Simulation summary

compound; space group; system; functional; remark; result
magnesium lanthanum nickel silicide MgLaNi₂Si₂; P3̄m1; -; DFT-HSE06; -; average DOS within approximately ±0.4 eV of the Fermi level 0.465 states/eV per atom
SeSn₆Te₄; C2; -; AM05; -; average DOS within approximately ±0.4 eV of the Fermi level 0.391 states/eV per atom
MgRh2PtB; P4/mmm; P substituting for B, 1 in 8; DFT-PBEsol; -; average DOS within approximately ±0.4 eV of the Fermi level 0.597 states/eV per atom
TiAl2; I41/amd; -; DFT-r2SCAN; -; average DOS within approximately ±0.4 eV of the Fermi level 0.412 states/eV per atom
La8GeTe4S3; R-3m; neutral Te vacancy (site 1 of 2), 32-atom cell; DFT-PBEsol; -; average DOS within approximately ±0.4 eV of the Fermi level 0.549 states/eV per atom
intermetallic Co₂Pt₃Ni; P3̄; -; DFT-HSE06; doubtful: the cells may be in different spin or electronic states, so their differences needn't come from the stated change; "average DOS within approximately ±0.4 eV of the Fermi level 0.355 states/eV per atom; spin polarization near the Fermi level -22.74 %; maximum atom-resolved spin moment 2.302 Bohr magnetons"
vanadium telluride VTe₂; P3̄m1; Ti substitutional on vanadium (Ti_V), 1 out of 9; MS-B86bl; -; "average DOS within approximately ±0.4 eV of the Fermi level 0.582 states/eV per atom; spin polarization near the Fermi level 59.67 %; net spin magnetic moment per cell 10.9 Bohr magnetons; maximum atom-resolved spin moment 1.628 Bohr magnetons"
intermetallic Sr₂ZnIn₂; C2/m; neutral missing Zn atom (V_Zn), 30 atoms/cell; DFT-r2SCAN; -; average DOS within approximately ±0.4 eV of the Fermi level 0.653 states/eV per atom
ordered PtS₀.₇₅Te₁.₂₅; P3m1; neutral missing S atom (V_S) (site 2 of 3), 36 atoms/cell; HSE06+D3(BJ); -; average DOS within approximately ±0.4 eV of the Fermi level 0.300 states/eV per atom
P₃SeY₄; I4/mmm; neutral P interstitial (Pᵢ), 32 atoms/cell; OFR2; -; average DOS within approximately ±0.4 eV of the Fermi level 0.253 states/eV per atom
palladium gold antimonide Pd₆AuSb₂; C2/m; -; BEEF-vdW; -; average DOS within approximately ±0.4 eV of the Fermi level 0.452 states/eV per atom
Ru3CuAl6; C2; Fe substituting for Cu, 1 in 4; BEEF-vdW; -; average DOS within approximately ±0.4 eV of the Fermi level 0.340 states/eV per atom
intermetallic NbMn₄In; F4̄3m; Ge substitutional on In (Ge_In), 1 out of 4; HSE12; -; "average DOS within approximately ±0.4 eV of the Fermi level 0.272 states/eV per atom; spin polarization near the Fermi level -27.91 %; net spin magnetic moment per cell 54.95 Bohr magnetons; maximum atom-resolved spin moment 3.800 Bohr magnetons"
D022 NbAl3; -; substitutional bismuth on the aluminum site (site 1 of 2), 1 in every 27 substituted; HISS; -; average DOS within approximately ±0.4 eV of the Fermi level 0.174 states/eV per atom
intermetallic NbMoCr₄; F4̄3m; -; MS-PBEl; -; average DOS within approximately ±0.4 eV of the Fermi level 1.179 states/eV per atom
ordered W₀.₂₅Mo₀.₇₅S₀.₅Te₁.₅; Pm; -; r²SCAN+D3(BJ); -; average DOS within approximately ±0.4 eV of the Fermi level 0.302 states/eV per atom
strontium magnesium platinum silicide SrMg₂PtSi; I4mm; Ag substitutional on Pt (Ag_Pt), 1 out of 5; rMS-RPBEl; -; average DOS within approximately ±0.4 eV of the Fermi level 0.401 states/eV per atom
intermetallic MgZr₃Ni₈; Cm; neutral Mg-on-Zr antisite defect (Mg_Zr) (next to 1 Mg, 12 Ni and 3 Zr), 36 atoms/cell; DFT-HSE06; -; average DOS within approximately ±0.4 eV of the Fermi level 0.525 states/eV per atom
intermetallic Sr₂PdAl; R3m; neutral Al-on-Pd antisite defect (Al_Pd), 28 atoms/cell; DFT-HSE06; doubtful; average DOS within approximately ±0.4 eV of the Fermi level 0.705 states/eV per atom
zirconium platinum nickel germanide Zr₂PtNiGe₄; Pm; -; TM; -; average DOS within approximately ±0.4 eV of the Fermi level 0.453 states/eV per atom
intermetallic Cu₂NiSn; P4/nmm; -; HISS; -; average DOS within approximately ±0.4 eV of the Fermi level 0.282 states/eV per atom
MoAl5; P6322; Sb substituting for Mo, 1 in 8; DFT-PBEsol; -; average DOS within approximately ±0.4 eV of the Fermi level 0.325 states/eV per atom
gallium selenide Ga₃Se₄; P4̄3m; -; TM; -; average DOS within approximately ±0.4 eV of the Fermi level 0.392 states/eV per atom
Ir4Ag2Rh; Cmcm; -; DFT-PBEsol; -; "average DOS within approximately ±0.4 eV of the Fermi level 1.040 states/eV per atom; mixing enthalpy with respect to I4/mmm Ir₄Rh₃ and I4/mmm Ir₄Ag₃ 115.1 meV atom⁻¹"
CGeSi₂; Cm; neutral missing Si atom (V_Si) (site 6 of 8), 48 atoms/cell; SOGGA; -; average DOS within approximately ±0.4 eV of the Fermi level 0.227 states/eV per atom
molybdenum gallium carbide Mo₂GaC; R3m; Mn substitutional on Mo (Mn_Mo) (site 1 of 2), 25% Mn substitution; HLE17; -; "average DOS within approximately ±0.4 eV of the Fermi level 0.556 states/eV per atom; spin polarization near the Fermi level -2.57 %; net spin magnetic moment per cell 2.35 Bohr magnetons; maximum atom-resolved spin moment 2.951 Bohr magnetons"
intermetallic Zr₆AuSn; Pm3̄; neutral Sn-on-Au antisite defect (Sn_Au), 32 atoms/cell; DFT-r2SCAN; -; average DOS within approximately ±0.4 eV of the Fermi level 0.875 states/eV per atom
intermetallic MgIrZn; Imma; Au substitutional on Ir (Au_Ir), 12.5% Au substitution; DFT-PBEsol; -; average DOS within approximately ±0.4 eV of the Fermi level 0.469 states/eV per atom
intermetallic AgCu₆; R3̄; Pt substitutional on Ag (Pt_Ag), 1 out of 4; DFT-r2SCAN; -; average DOS within approximately ±0.4 eV of the Fermi level 0.302 states/eV per atom
calcium lanthanum telluride Ca₆LaTe₈; I4/mmm; neutral Te interstitial (Teᵢ), 30 atoms/cell; DFT-PBEsol; doubtful: a missing or small moment may come from starting with too little spin, or none; average DOS within approximately ±0.4 eV of the Fermi level 0.204 states/eV per atom
yttrium silver germanide Y₂AgGe₂; P4/mbm; -; DFT-HSE06; -; average DOS within approximately ±0.4 eV of the Fermi level 0.347 states/eV per atom
Mg9InSn2; P4/mmm; neutral H interstitial, 24-atom cell; DFT-HSE06; doubtful; average DOS within approximately ±0.4 eV of the Fermi level 0.294 states/eV per atom